First-principles data

DFT-HSE06 run on K3Cu3Sb2 (R-3m, #166) finished: calculated Eg (direct) = 1.82 eV, calculated fundamental gap including spin–orbit effects = 1.81 eV